First-principles data

According to PBEsol+D3(BJ), neutral Va(Sb) (site 2 of 2) in Al5Sb3Te3 [Pmm2] (44-atom supercell, referenced to the pure elements) (remark: doubtful: it includes the strain energy of another functional's geometry) has a formation energy of 3.7 eV.

According to HSE06, neutral Va(Sb) (4-fold site) in Ca2Pd4InSb3 [P-4m2] (30-atom supercell, referenced to the pure elements) (remark: doubtful: it includes the strain energy of another functional's geometry) has a formation energy of 1.9 eV.

At the BEEF-vdW level, neutral C(i) in MgPd2Cu [P4/mmm] (32-atom supercell, referenced to the pure elements) (remark: doubtful: it includes the strain energy of another functional's geometry) shows a formation energy of 2.5 eV.

At the r2SCAN level, neutral Va(O) (site 2 of 3) in V2O5 (divanadium pentoxide) [Fdd2] (28-atom supercell, O-rich conditions) shows a formation energy of 5.2 eV.

At the r²SCAN+SOC level, a neutral B vacancy in Ti2Ir6B [P4/mmm] (36-atom cell, from the pure elements) (remark: doubtful: it includes the strain energy of another functional's geometry) shows a formation energy of -1.3 eV.

At the SevenNet-l3i5 (machine-learned potential) level, neutral Va(Al) in Ga4Al3Sb7 [R3] (28-atom supercell, referenced to the pure elements) shows a formation energy of 1.3 eV.

At the r2SCAN level, neutral Va(As) (next to 2 Al and 2 In) in ordered In0.25Al0.75As0.75Sb0.25 [C2] (48-atom supercell, referenced to the pure elements) (remark: doubtful) shows a formation energy of 3.4 eV.

At the r2SCAN level, neutral Zn(i) in Zn3Al2Te6 [R3] (33-atom supercell, referenced to the pure elements) shows a formation energy of 1.3 eV.

According to OFR2, neutral In(Sc) in ordered Sc0.5In0.5N [P-4m2] (32-atom supercell, referenced to the pure elements) (remark: doubtful: it includes the strain energy of another functional's geometry) has a formation energy of 3.4 eV.

At the SCAN level, neutral Va(As) in CaYNi2As2 [P-3m1] (24-atom supercell, referenced to the pure elements) (remark: doubtful: it includes the strain energy of another functional's geometry) shows a formation energy of 4.4 eV.

At the optB88-vdW level, neutral N(i) in Ca2Pt3Zn [R-3m] (24-atom supercell, referenced to the pure elements) (remark: doubtful: it includes the strain energy of another functional's geometry) shows a formation energy of 1.7 eV.

At the r²SCAN+rVV10 level, a neutral H interstitial in Fe2Pt3Ni3 [Pmmm] (32-atom cell, from the pure elements) (remark: doubtful: it includes the strain energy of another functional's geometry) shows a formation energy of 0.5 eV.

According to HSE06, a neutral Mg vacancy (next to 8 Mg and 4 Sc) in Mg5Sc4 [I4/mmm] (27-atom cell, Sc-rich) (remark: doubtful: it includes the strain energy of another functional's geometry) has a formation energy of 0.9 eV.

According to PET-OMat-S (machine-learned potential), neutral Ir(La) in LaIrCoP2 [I-4m2] (25-atom supercell, referenced to the pure elements) has a formation energy of 3.9 eV.

At the r²SCAN+D3(BJ) level, a neutral Sb vacancy in Ba2AgSbO6 [I4/m] (50-atom cell, from the pure elements) shows a formation energy of 10.6 eV.

At the HSE06 level, neutral Va(Cl) (site 3 of 3) in CuFeCl3Br [P1] (24-atom supercell, referenced to the pure elements) (remark: doubtful: it includes the strain energy of another functional's geometry) shows a formation energy of 1.7 eV.

According to r2SCAN, neutral Va(La) in CaLaCo4 [F-43m] (24-atom supercell, referenced to the pure elements) has a formation energy of 0.9 eV.

According to PBEsol, neutral Va(Mo) (next to 8 Mo) in Ta3Mo5 [Im-3m] (32-atom supercell, Mo-rich conditions) has a formation energy of 4.6 eV.

At the HSE06 level, a neutral S vacancy (site 2 of 2) in ZnGa2S2Te2 [P1] (35-atom cell, from the pure elements) (remark: doubtful: it includes the strain energy of another functional's geometry) shows a formation energy of 2.7 eV.

At the MACE-MPA-0 (machine-learned potential) level, neutral La(Au) in LiLa2AuO2Te2 [P-4m2] (32-atom supercell, referenced to the pure elements) shows a formation energy of -1.6 eV.

At the PBEsol level, neutral Va(As) in InGa2N2As [P3m1] (24-atom supercell, referenced to the pure elements) shows a formation energy of 1.3 eV.

At the LDA level, neutral Va(O) in SrPb2O2Cl2 [C2/m] (28-atom supercell, referenced to the pure elements) (remark: doubtful: it includes the strain energy of another functional's geometry) shows a formation energy of 4.3 eV.

At the PBEsol level, neutral Va(Pd) (site 2 of 4) in Nb2Pd9Zn [P4/mmm] (24-atom supercell, referenced to the pure elements) shows a formation energy of 2.4 eV.

According to r2SCAN, neutral Cu(i) in Ca6FeN5 [P6_3/mcm] (24-atom supercell, referenced to the pure elements) has a formation energy of 1.7 eV.